| compound | theory | remark | energy change on exchange with a surface atom [eV] |
|---|---|---|---|
| Mo monomer on Ta(110) with a quarter of the first-layer atoms replaced by Mg | r2SCAN+rVV10 | the adatom is metastable, as it's lower once it enters or rearranges the surface; the added element's arrangement is assumed | -2.210 |
| Ir_1 on Ru(10-10) | PBEsol | - | -0.196 |